According to r2SCAN+rVV10, a neutral Te vacancy (V_Te) in BiSbTe3 [No. 160] (Te-rich conditions) has an E_f of 1.67 eV.
According to the study of doping limits (r2SCAN+rVV10, against HSE06's band edges), GaHg2AgTe4 [No. 121] has an n-type Fermi-level pinning position below the conduction band edge of -0.05 eV, a p-type doping limit above the VBM of 0.18 eV and a lower of the n-type and p-type doping limits of -0.05 eV.